Calculated properties

CNb (P-6m2) | GGA-PBE | basal-plane ρλ 6.604 10⁻¹⁶ Ω m² | ρ_0λ along c 8.441 10⁻¹⁶ Ω m²
α-AuTi | GGA-PBEsol | basal-plane ρλ 11.24 10⁻¹⁶ Ω m² | ρ_0λ along c 25.83 10⁻¹⁶ Ω m²
HfMoN (P3m1) | GGA-PBEsol | basal-plane ρλ 14.23 10⁻¹⁶ Ω m² | ρ_0λ along c 14.47 10⁻¹⁶ Ω m²
Ge2TaTi (R-3m) | GGA-PBE | basal-plane ρλ 12.88 10⁻¹⁶ Ω m² | ρ_0λ along c 15.03 10⁻¹⁶ Ω m²
Co2CuIn (P3m1) | GGA-PBE | basal-plane ρλ 9.620 10⁻¹⁶ Ω m² | ρ_0λ along c 13.52 10⁻¹⁶ Ω m²
TiTaCN (P4/mmm), on the lattice of TiHfCN | GGA-PBE | basal-plane ρλ 7.495 10⁻¹⁶ Ω m² | ρ_0λ along c 7.324 10⁻¹⁶ Ω m²
YAg2B2C (I4/mmm) | GGA-PBEsol | basal-plane ρλ 13.66 10⁻¹⁶ Ω m² | ρ_0λ along c 16.77 10⁻¹⁶ Ω m² | Hill-averaged Poisson ratio 0.339 | longitudinal acoustic velocity (polycrystalline average) 5.608 km s⁻¹ | polycrystalline shear wave velocity 2.766 km s⁻¹ | θ_D from elastic constants 389.9 K
CNNbTi (P3m1) | GGA-PBEsol | basal-plane ρλ 9.260 10⁻¹⁶ Ω m² | ρ_0λ along c 12.55 10⁻¹⁶ Ω m²
CNNbV (R3m), constrained to the TaNbCN lattice | GGA-PBEsol | basal-plane ρλ 8.335 10⁻¹⁶ Ω m² | ρ_0λ along c 18.82 10⁻¹⁶ Ω m²
TaVN2 (P3m1) | GGA-PBE | basal-plane ρλ 29.66 10⁻¹⁶ Ω m² | ρ_0λ along c 18.62 10⁻¹⁶ Ω m²
C2SiTa (R3m) | GGA-PBEsol | basal-plane ρλ 16.17 10⁻¹⁶ Ω m² | ρ_0λ along c 12.53 10⁻¹⁶ Ω m²
β1-NiZn (P4/mmm) | GGA-PBEsol | basal-plane ρλ 12.77 10⁻¹⁶ Ω m² | ρ_0λ along c 6.240 10⁻¹⁶ Ω m²
C2NbSi (R3m) | GGA-PBEsol | basal-plane ρλ 14.91 10⁻¹⁶ Ω m² | ρ_0λ along c 12.18 10⁻¹⁶ Ω m²
NRuTa (P4/nmm) | GGA-PBEsol | basal-plane ρλ 6.586 10⁻¹⁶ Ω m² | ρ_0λ along c 23.75 10⁻¹⁶ Ω m² | Hill-averaged Poisson ratio 0.280 | longitudinal acoustic velocity (polycrystalline average) 6.246 km s⁻¹ | polycrystalline shear wave velocity 3.454 km s⁻¹ | θ_D from elastic constants 503.4 K
ordered Zr0.5Ti0.5N (P4/mmm) | GGA-PBE | basal-plane ρλ 6.592 10⁻¹⁶ Ω m² | ρ_0λ along c 6.356 10⁻¹⁶ Ω m²
Li2Pd (P6/mmm) | GGA-PBEsol | basal-plane ρλ 20.21 10⁻¹⁶ Ω m² | ρ_0λ along c 7.167 10⁻¹⁶ Ω m²